First-principles data

Crystal; Symmetry; Functional; Mass per unit volume [g/cc]; Energy relative to the most stable decomposition products [meV per atom]
Ba4Ti2O7(O2); P4/mmm; r2SCAN+U+rVV10; 5.83; 31